DFT results

| formula | space group | functional | remark | excess enthalpy over a mechanical mixture of R3c LuAlO3 and R3c InAlO3 [meV atom⁻¹] |
|---|---|---|---|---|
| Al2InLuO6 | R3, No. 146 | DFT (LDA) | doubtful: it includes the strain energy of another functional's geometry | 14.10 |